We ran r²SCAN+U on copper magnesium platinum oxide (CuMgPtO4) (space group Imma) and found that its absolute value of the spin moment μS at the Cu site (SOC included) is 0.69 μ_B.

We ran r2SCAN meta-GGA on intermetallic FePt2Be (space group P4/mmm) and found that its absolute value of the spin moment μS at the Fe site (SOC included) is 3.32 μ_B, its absolute value of the spin moment μS at the Pt site (SOC included) is 0.22 μ_B and its total spin magnetization with SOC is 3.60 μB per formula unit.

When sodium iridium oxide (Na3IrO4) (space group Cmmm) is calculated with r2SCAN meta-GGA, the absolute value of the spin moment μS at the Ir site (SOC included) is 0.72 μ_B.

When Ca2ScIrO6 (space group P21/c) is calculated with r2SCAN meta-GGA, the absolute value of the spin moment μS at the Ir site (SOC included) is 0.73 μ_B and the total spin magnetization with SOC is 1.74 μB per formula unit.

When TlCeZnTe3 (space group Cmcm) is calculated with r²SCAN+rVV10, the absolute value of the spin moment μS at the Ce site (SOC included) is 1.04 μ_B.

We ran r2SCAN meta-GGA on RaSrBiCmO6 (space group P-1) and found that its absolute local spin moment on curium including SOC is 6.04 μ_B.

When calcium iridate (space group P6_322) is calculated with r2SCAN meta-GGA, the absolute value of the spin moment μS at the Ir site (SOC included) is 0.00 μ_B and the total spin magnetization with SOC is 0.00 μB per formula unit.

When rubidium plutonium ruthenium oxide (RbPuRuO6) (space group Imma) is calculated with r2SCAN meta-GGA, the absolute value of the spin moment μS at the Pu site (SOC included) is 1.89 μ_B, the absolute value of the spin moment μS at the Ru site (SOC included) is 1.16 μ_B and the total spin magnetization with SOC is 1.91 μB per formula unit.